Crystal; Symmetry; Theory; DOS within ~0.2 eV of EF [states/eV per atom]; Average band velocity magnitude at EF [10⁵ m/s]; Spin polarization near the Fermi level [%]; max. atomic spin moment ms [μB]
Heusler Co2FeIn; Fm-3m; v2-sregTM; 0.431; 4.709; -5.14; 2.841